DFT results

Hf₂ZrNbS₈ (P3m1), at 2 GPa by r²SCAN+D3(BJ) → unit cell dimension a 3.545 Å, cell parameter along the c axis 22.66 Å, ρ_calc 5.370 g/cm³, average nearest-neighbor distance 2.515 Å, minimum first-shell distance around Zr 2.531 Å, longest Zr bond length in the first coordination shell 2.532 Å
Co₂AlGe (Fm3̄m) by r2SCAN → unit cell dimension a 5.684 Å, ρ_calc 7.866 g/cm³, average nearest-neighbor distance 2.461 Å
Cd₅SeTe₄ (I4̄) by r2SCAN → unit cell dimension a 10.23 Å, cell parameter along the c axis 6.472 Å, ρ_calc 5.642 g/cm³, average nearest-neighbor distance 2.754 Å, minimum first-shell distance around Cd 2.678 Å, longest Cd bond length in the first coordination shell 2.842 Å
C14H18Ag2Cl4N2 (C2/m), -1.5% biaxial strain in the (001) plane by HSE06+D3 → unit cell dimension a 17.48 Å, lattice parameter b 6.700 Å, cell parameter along the c axis 8.195 Å, ρ_calc 2.101 g/cm³, average nearest-neighbor distance 1.302 Å, minimum first-shell distance around N 1.345 Å
In₃AlP₂Sb₂ (Cm) by PBEsol → unit cell dimension a 15.96 Å, lattice parameter b 4.299 Å, cell parameter along the c axis 14.88 Å, ρ_calc 4.966 g/cm³, average nearest-neighbor distance 2.555 Å, conventional unit-cell parameter β 117.5 degrees
Ru₂CuAl₆ (C2/m) by r2SCAN → unit cell dimension a 8.950 Å, lattice parameter b 3.135 Å, cell parameter along the c axis 9.435 Å, ρ_calc 5.725 g/cm³, average nearest-neighbor distance 2.574 Å, conventional unit-cell parameter β 110.4 degrees
Sc₈FeCu₂ (C2/m) by PBEsol → unit cell dimension a 15.50 Å, lattice parameter b 4.695 Å, cell parameter along the c axis 6.141 Å, ρ_calc 4.263 g/cm³, average nearest-neighbor distance 2.574 Å, conventional unit-cell parameter β 109.0 degrees
CsCr5Se8 (C2/m), at 1 GPa by r2SCAN → unit cell dimension a 18.92 Å, lattice parameter b 3.677 Å, cell parameter along the c axis 9.149 Å, ρ_calc 5.525 g/cm³, average nearest-neighbor distance 2.578 Å, minimum first-shell distance around Cr 2.475 Å